Computed values

Formula; Space group; Case; Method; Remark; Result
ordered Sn0.5Ge0.5O2(110) surface; I41md; 9.2 Å thick; optB88-vdW; -; ionisation energy 7.97 eV
PdAg4Sn; C2/m; -; MACE-MPA-0 (machine-learned potential); without LO-TO splitting; top zone-centre optical mode 147 1/cm